1. FeIr₃ (space group Pm3̄m): PBEsol+DMFT largest lasting moment of a d shell in the paramagnet 1.161 μB, largest instantaneous moment of a d shell 2.172 μB